Simulation summary

Task: estimate the rev-vdW-DF2 result for Bi2TeI (space group R-3m).
Answer: formation energy from the elements -0.24 eV atom⁻¹

Q: What does HSE06 give for CaLu2S4 (space group Pnma)?
A: The computed energy gap is 2.66 eV.

Task: estimate the r²SCAN result for Ni2O3 (space group C2/m).
Answer: maximum local magnetic moment 1.52 μ_B, magnetic polarization J 0.00 T, unsigned degree of spin polarisation at E_F 0.0 % and energy advantage of parallel spin alignment over the best alternative arrangement -17 meV per magnetic atom

Q: What does r²SCAN give for BaAlBO4 (space group R3)?
A: The incompressibility is 106 GPa.

Task: estimate the PBE result for MoCo2B4 (space group Immm).
Answer: incompressibility 306 GPa

Task: estimate the r²SCAN result for HfTi8C (space group Cmmm).
Answer: net magnetic moment μ 0.00 μB per atom

Task: estimate the r2SCAN+U+rVV10 result for Mn2V4O13 (space group C2/m).
Answer: volume per atom 11.9 Å3/atom

Task: estimate the PET-OMat result for TlFeO2 (space group Ima2) (temperature: 800).
Answer: average linear CTE (300–800 K, MD with a universal MLIP) 26.5 ×10⁻⁶ K⁻¹ and difference between the highest and lowest axial thermal expansion coefficients over 300–800 K from molecular dynamics with a universal machine-learning potential 42.9 ×10⁻⁶ K⁻¹

Q: What does r2SCAN linear response, Monte Carlo give for MnCr2O6 (space group P42/mnm) (transition: Curie)?
A: The Curie temperature from linear response is 414 K.

Task: estimate the r²SCAN result for Ca3Al2Si2B12 (space group I4/mmm).
Answer: incompressibility 126 GPa

Q: What does PBE give for Ni4Ga5 (space group C2/m)?
A: The formation energy from the elements is -0.37 eV atom⁻¹.

Q: What does r2SCAN+D4 give for As2O3 (space group Pna21)?
A: The formation energy from the elements is -1.28 eV atom⁻¹.
Experiment gives As4O6 (monoclinic, P21/c) a formation enthalpy of -313 kcal/mol (298 K).